W on Ti's site in anatase TiO2 (I41/amd) was studied in DD-RSH-CAM, where its nearest-neighbour distance d<sub>NN</sub> of W (neighbour: O), charge +2 equals 1.88 Å, its W displacement from the ideal lattice site, charge state +2 equals 0.00 Å, its nearest-neighbour distance d<sub>NN</sub> of W (neighbour: O), charge +1 equals 1.92 Å and its W displacement from the ideal lattice site, charge state +1 equals 0.01 Å.

Within DD-RSH-CAM, a W-for-Li substitution in ferroelectric lithium niobate is found to have a nearest-neighbour distance d<sub>NN</sub> of W (neighbour: O), charge -1 of 2.09 Å and a W displacement from the ideal lattice site, charge state -1 of 0.42 Å.